Computed values

formula; space group; theory; energy of mixing from SnSi5C6 and SnGe5C6 in the Cm structure [meV/atom]
SnSi2Ge3C6; Cm; PBEsol; 7.981